[DFT (PBE)] WTiV2O8 [C2/m], uniaxially strained by +4.5% along [100], zero transverse strain: N(E) within ~0.4 eV of EF = 0.503 states/eV per atom, spin polarization near the Fermi level = 73.77 %, maximum atom-resolved spin moment = 1.544 Bohr magnetons, E_strain = 17.19 meV atom⁻¹, uniaxial stress (+ tensile, − compressive) = 11.51 GPa
[DFT (PBEsol)] Ta6WB7 [C2/m]: N(E) within ~0.4 eV of EF = 0.225 states/eV per atom
[DFT (PBE)] CoNiSi4 [I4_1/amd]: N(E) within ~0.4 eV of EF = 0.188 states/eV per atom
[DFT (PBEsol)] Ta4Co6AgCu [Cm]: N(E) within ~0.4 eV of EF = 1.245 states/eV per atom
[PBE+D3(BJ)] TiSnS4 [P2/m]: N(E) within ~0.4 eV of EF = 0.205 states/eV per atom
[DFT (r2SCAN)] ordered W0.25Mo0.75N [P6_3mc]: N(E) within ~0.4 eV of EF = 0.368 states/eV per atom
[PBE+D3(BJ)] La3Sn4 [Cmcm], -1.5% uniaxial strain along [010]: N(E) within ~0.4 eV of EF = 0.502 states/eV per atom
[DFT (r2SCAN)] Mo4AlC3 [P63/mmc], on the lattice of Nb4AlC3: N(E) within ~0.4 eV of EF = 0.600 states/eV per atom